Computed values

## rhombohedral Mg4BeSi5F30 (space group R-3)
r2SCAN meta-GGA results
volume per atom: 10.7 Å³ per atom

## orthorhombic Li2CuVO4 (space group Pna2_1)
r²SCAN+U results
mass density: 3.69 g/cm³
decomposition energy (negative if stable): 23 meV per atom